Simulation summary

With SevenNet-l3i5 (machine-learned potential), we obtain for a (11$\bar{2}$0)-oriented AgLaF$_{4}$ surface (R$\bar{3}$m) (d$_{slab}$ = 8.3 Å) an E$_{surf}$ of 0.4 J m-2.
With LAK, we obtain for a (100)-oriented barite-type barium selenate surface (d$_{slab}$ = 13.7 Å) (remark: doubtful: it includes the strain energy of another functional's geometry) an E$_{surf}$ of 0.6 J m-2.
Calculations on a (110)-oriented L10 NiPd surface (d$_{slab}$ = 9.4 Å) with r²SCAN+rVV10 (remark: doubtful: it includes the strain energy of another functional's geometry) yield an E$_{surf}$ of 2.2 J m-2.
With DFT-PBE, we obtain for a (100)-oriented InNi$_{2}$Sb surface (Pmn2$_{1}$) (d$_{slab}$ = 3.8 Å) an E$_{surf}$ of 1.0 J m-2.